| Formula | Symmetry | Case | Theory | Remark | Relative energy E_rel (reference: P4/nmm structure) [meV/atom] |
|---|---|---|---|---|---|
| ordered PbS0.5Se0.5 | #99 | - | rev-vdW-DF2 | - | 3.41 |
| SnO | P63mc | - | rev-vdW-DF2 | - | 422.9 |
| NiCo | #221 | - | revTPSS | doubtful: it includes the strain energy of another functional's geometry | 157.7 |
| WO3 | P-421m | - | WC | - | -2.89 |
| WS3 | #113 | - | LDA | doubtful: it includes the strain energy of another functional's geometry | -61.43 |
| CuO | #64 | - | LDA+U | doubtful: it includes the strain energy of another functional's geometry | -67.95 |
| AgI | F-43m | started as I-4m2 | PBE+D3(BJ) | - | 10.90 |